Compound; Space group; Case; Theory; Remark; Result
tetragonal Sr8Al11SbO24Se2; No. 81; (101) surface; r2SCAN; may be polar; specific surface energy 1.04 J/m²
monoclinic Ba3Sn2P4; No. 14; -; r2SCAN; -; "G 25 GPa; elastic modulus 62 GPa"